Simulation summary

Crystal & Space group & Theory & Result \\
\hline
ordered Sc₀.₀₆₂₅Ga₀.₉₃₇₅N & I4̄3m & the study of doping limits (r²SCAN, against HSE06's band edges) & p-type doping limit above the valence-band top 0.27 eV; n-type doping limit below the conduction-band bottom -1.01 eV \\
ordered CsAcTa₁.₂Nb₀.₈O₇ & P4 & the study of doping limits (r²SCAN, against HSE06's band edges) & p-type doping limit above the valence-band top 1.47 eV \\
GaMoTe₃ & P3 & the study of doping limits (r²SCAN+rVV10, against HSE06's band edges) & p-type doping limit above the valence-band top -0.70 eV \\
B₂AsP & Pna2₁ & the study of doping limits (r²SCAN, against HSE06's band edges) & p-type doping limit above the valence-band top -1.18 eV; n-type doping limit below the conduction-band bottom -0.15 eV \\
BaBiO₂Cl & Cmcm & the study of doping limits (r²SCAN, against HSE06's band edges) & p-type doping limit above the valence-band top 0.70 eV; n-type doping limit below the conduction-band bottom 0.66 eV \\
BeZnP₄ & P4₁ & the study of doping limits (r²SCAN, against HSE06's band edges) & p-type doping limit above the valence-band top -0.40 eV; n-type doping limit below the conduction-band bottom -0.51 eV; higher doping limit -0.40 eV \\
calcium monoselenide & R3̄m & the study of doping limits (r²SCAN, against HSE06's band edges) & p-type doping limit above the valence-band top -0.64 eV; n-type doping limit below the conduction-band bottom -0.66 eV; higher doping limit -0.64 eV \\
ordered AgIn₀.₅Ga₀.₅O₂ & P3̄m1 & the study of doping limits (r²SCAN, against HSE06's band edges) & p-type doping limit above the valence-band top -0.42 eV \\
Li₃Y₄AgSe₂S₆ & R3̄m & the study of doping limits (r²SCAN, against HSE06's band edges) & p-type doping limit above the valence-band top 1.29 eV; n-type doping limit below the conduction-band bottom 1.12 eV; lower doping limit 1.12 eV \\
Ba₂O(O₂) & I4₁/amd & the study of doping limits (r²SCAN, against HSE06's band edges) & p-type doping limit above the valence-band top 0.32 eV; n-type doping limit below the conduction-band bottom 1.74 eV \\
NiAs-type magnesium selenide & P6₃/mmc & the study of doping limits (r²SCAN, against HSE06's band edges) & p-type doping limit above the valence-band top -0.18 eV; n-type doping limit below the conduction-band bottom 0.43 eV \\
ordered BaZr₀.₅Ti₀.₅O₃ & Fm3̄m & the study of doping limits (r²SCAN, against HSE06's band edges) & p-type doping limit above the valence-band top 0.93 eV; n-type doping limit below the conduction-band bottom -0.65 eV \\
LiGe₂SiP₃ & Pmc2₁ & the study of doping limits (r²SCAN, against HSE06's band edges) & p-type doping limit above the valence-band top 0.62 eV; n-type doping limit below the conduction-band bottom 0.60 eV; lower doping limit 0.60 eV \\
AlIrCl₆ & P2/c & the study of doping limits (r²SCAN+rVV10, against HSE06's band edges) & p-type doping limit above the valence-band top -1.16 eV; n-type doping limit below the conduction-band bottom 0.72 eV \\
Cu2SiTe3 & Cc & the study of doping limits (r²SCAN, against HSE06's band edges) & p-type doping limit above the valence-band top -0.67 eV; n-type doping limit below the conduction-band bottom 0.39 eV \\
NbIrSn & F-43m & the study of doping limits (r²SCAN, against HSE06's band edges) & p-type doping limit above the valence-band top -0.03 eV; n-type doping limit below the conduction-band bottom -0.43 eV \\